Task: estimate the HSE06 result for an Au atom occupying an Al lattice site (AuAl) in rhombohedral lanthanum aluminium oxide [R-3c] (remark: this charge state isn't settled).
Answer: nearest-neighbour Au–O distance, charge state -2 1.96 angstrom and distance of the Au atom from the lattice site, charge -2 0.86 angstrom

Task: estimate the DD-RSH-CAM result for an Au atom occupying an In lattice site (AuIn) in bixbyite diindium trioxide [Ia-3] (at the 8a Wyckoff position with 6 O nearest neighbours, average distance 2.18 Å) (remark: this charge state isn't settled).
Answer: nearest-neighbour Au–O distance, charge state -1 2.21 angstrom and distance of the Au atom from the lattice site, charge -1 0.00 angstrom

Q: What does r2SCAN give for Au on Hf's site in HfZrO4 [Cmmm]?
A: The nearest-neighbour Au–O distance, charge state -3 is 2.06 angstrom and the distance of the Au atom from the lattice site, charge -3 is 1.05 angstrom.

Task: estimate the DD-RSH-CAM result for an Au atom occupying a Zn lattice site (AuZn) in rhombohedral ZnInGaO4 (IGZO) [R3m] (remark: this charge state isn't settled).
Answer: nearest-neighbour Au–O distance, charge state +3 1.93 angstrom and distance of the Au atom from the lattice site, charge +3 0.17 angstrom

Task: estimate the r2SCAN result for an Au atom occupying a Ga lattice site (AuGa) in α-gallium sesquioxide [R-3c].
Answer: nearest-neighbour Au–O distance, charge state +2 2.00 angstrom, distance of the Au atom from the lattice site, charge +2 0.17 angstrom, nearest-neighbour Au–O distance, charge state +1 2.02 angstrom, distance of the Au atom from the lattice site, charge +1 0.10 angstrom, nearest-neighbour Au–O distance, charge state 0 2.11 angstrom and distance of the Au atom from the lattice site, charge 0 0.00 angstrom

Q: What does HSE06 give for interstitial Au (Au_{i}) in orthorhombic HfO2 (hafnium(IV) oxide) [Pca2_1]?
A: The nearest-neighbour Au–O distance, charge state +4 is 1.95 angstrom, the nearest-neighbour Au–O distance, charge state +3 is 1.93 angstrom, the nearest-neighbour Au–O distance, charge state +1 is 2.09 angstrom and the nearest-neighbour Au–O distance, charge state -1 is 2.40 angstrom.

Q: What does r2SCAN give for an Au atom occupying a Si lattice site (AuSi) in orthorhombic Si2ON2 (disilicon dinitride oxide) [Cmc2_1] (remark: this charge state isn't settled)?
A: The nearest-neighbour Au–O distance, charge state +1 is 1.94 angstrom and the distance of the Au atom from the lattice site, charge +1 is 0.37 angstrom.

Q: What does DD-RSH-CAM give for interstitial Au (Au_{i}) in cassiterite (tin(IV) oxide)?
A: The nearest-neighbour Au–O distance, charge state +4 is 1.93 angstrom, the nearest-neighbour Au–O distance, charge state +3 is 1.94 angstrom, the nearest-neighbour Au–O distance, charge state +2 is 1.98 angstrom and the nearest-neighbour Au–O distance, charge state +1 is 1.98 angstrom.